First-principles data

Task: estimate the rSCAN result for Pb3ZrHfSnO9 (space group Pm) (+1% uniaxial strain along [100]).
Answer: computed minimum direct band gap 3.377 eV

Q: What does DFT (PBE) give for Li2CdSiO4 (space group C2/m) (+2.4% biaxial strain in the (001) plane)?
A: The computed minimum direct band gap is 2.390 eV.